Formula & Symmetry & Functional & Complexity factor of the holes in HSE06 & Hole mass in HSE06, in the lightest direction [mₑ] & Hole mass in HSE06, in the heaviest direction [mₑ] & Least vertical distance from the holes' band to the next, near its edge, in HSE06 [eV] & Assured complexity factor of the holes in HSE06 & Assured density-of-states mass of the holes in HSE06 [mₑ] \\
\hline
trigonal InSiS$_3$ & P$\bar{3}$1m, #162 & HSE06 hybrid DFT & 5.3 & 0.63 & 2.32 & 0.30 & 5.3 & 3.71 \\
tetragonal ordered Ba$_{0.5}$Ca$_{0.5}$Te$_2$ & P4/nbm, #125 & HSE06 hybrid DFT & 1.5 & 0.26 & 1.71 & 0.40 & 1.5 & 0.46 \\
chalcopyrite BeSiAs$_2$ & - & HSE06 hybrid DFT & 2.0 & 0.37 & 0.39 & 0.00 & 2.0 & 0.61 \\
monoclinic CuGaTeS & Cc, #9 & HSE06 hybrid DFT & 0.7 & 0.38 & 0.89 & 0.10 & 0.7 & 0.46 \\
tetragonal BaCu$_2$O$_2$ & I4$_1$/amd, #141 & HSE06 hybrid DFT & 1.4 & 0.65 & 4.69 & 0.20 & 1.4 & 1.96 \\
rhombohedral Ca$_2$PI & R$\bar{3}$m, #166 & HSE06 hybrid DFT & 0.7 & 1.54 & 2.49 & 0.05 & 0.7 & 1.38 \\
orthorhombic strontium metaborate & Pbcn, #60 & HSE06 hybrid DFT & 2.1 & 1.57 & 9.24 & 0.00 & 2.1 & 4.51 \\
tetragonal Cd$_2$SnSiP$_4$ & I$\bar{4}$, #82 & HSE06 hybrid DFT & 1.7 & 0.49 & 0.67 & 0.04 & 1.7 & 0.84 \\
chalcopyrite zinc silicon diarsenide & - & HSE06 hybrid DFT & 0.9 & 0.29 & 0.43 & 0.05 & 0.9 & 0.34 \\
orthorhombic BaAg$_2$SnS$_4$ & I222, #23 & HSE06 hybrid DFT & 1.0 & 0.37 & 0.82 & 1.63 & 1.0 & 0.50 \\
MgCdGe2P4 & I-4 & HSE06 hybrid DFT & 1.0 & 0.38 & 0.58 & 0.11 & 1.0 & 0.48 \\
Ag2ZnSiSe4 & I-4 & HSE06 hybrid DFT & 2.1 & 0.96 & 0.96 & 0.13 & 1.5 & 1.17 \\
tetragonal Cu$_2$BeSnS$_4$ & I$\bar{4}$2m, #121 & HSE06 hybrid DFT & 2.0 & 0.73 & 0.73 & 0.02 & 2.0 & 1.18 \\
ThRu2P2 & Pnma & HSE06 hybrid DFT & 2.1 & 0.60 & 1.00 & 0.12 & 2.1 & 1.26 \\
orthorhombic strontium zirconium selenide & Pnma, #62 & HSE06 hybrid DFT & 1.1 & 0.26 & 1.08 & 0.14 & 1.1 & 0.43 \\
tetragonal In$_2$GeTe$_4$ & I$\bar{4}$, #82 & HSE06 hybrid DFT & 2.4 & 0.78 & 1.45 & 1.21 & 2.4 & 1.65 \\